Q: What does r2SCAN give for the (11$\bar{2}$0) surface of LaLuO$_3$ in P3m1 (3.7 Å slab)?
A: The calculated direct gap E$_g$,dir is 3.456 eV.
Measurements on bulk LaLuO3 (perovskite, Pnma) find an optical gap of 5.6 eV.

Task: estimate the HSE12s result for the point defect Sb$_{As}$ in CaYNi$_2$As$_2$ in P$\bar{3}$m1 (doped with 25% antimony).
Answer: density of states N(E) averaged over approximately E$_F$ ± 0.4 eV 0.261 states/eV per atom

Q: What does HSE06 give for the point defect As$_{P}$ (next to 4 Al) in GaAl$_2$P$_3$ in P6$_3$mc (1/18 substitution)?
A: The calculated width of the largest electronic gap close to E$_F$ is 2.255 eV and the calculated HOMO-LUMO energy gap ΔE$_{HL}$ is 2.255 eV.

Q: What does vdW-DF-C09 give for K$_5$SrNa$_2$Ag$_4$As$_4$ in P1 (close dopant pair) (remark: doubtful)?
A: The net μ$_{spin}$ per cell is 0.000 Bohr magnetons.